Simulation summary

H-terminated Si(110) (one H per surface Si) after addition of 2.4 HCl per nm², recoil ejection of H from the surface, H recoil perpendicular to and away from the surface, outermost site, 1 H–Si surface bond, cell area 1.25 nm², 0 K by r2SCAN molecular dynamics (remark: not checked against measurements) => estimated outward kinetic energy of the ejected H atom after a recoil of 4.033 eV 0.11 eV, estimated outward kinetic energy of the ejected H atom after a recoil of 5.515 eV 1.67 eV